DFT results

GGA-PBEsol run on tetragonal CaCd₃Si [P4/nmm] finished: cell volume per atom = 22.4 Å3/atom
revPBE run on cubic titanium (Ti) [Fm3̄m], (111) facet, 4.7 Å film finished: DOS near EF (about ±0.2 eV) = 2.110 states/eV per atom
RPBE run on FeRu [P4/mmm], (110) surface, 7.3 Å film (remark: doubtful) finished: DOS near EF (about ±0.2 eV) = 1.581 states/eV per atom
GGA-PBEsol run on hexagonal zirconium monogermanide (ZrGe) [P6₃/mmc], (101̄0) facet, 13.2 Å film finished: electron work function = 4.16 eV
HSE run on (112̄0)-oriented trigonal AsGaIn₃N₃ surface [P3m1], 7.1 Å film finished: E_vac − E_VBM = 4.60 eV
GGA-PBE run on orthorhombic dicobalt germanide (Co₂Ge) [Pnma] finished: net spin moment = 0.42 μB/atom
GGA-PBEsol run on BiSbTe₃, atomically thin sheet finished: E_vac − E_VBM = 5.14 eV
PBE0 run on monoclinic FeH₂O₅S [C2/c] (remark: doubtful) finished: calculated largest spacing between adjacent energy levels near the Fermi level = 4.643 eV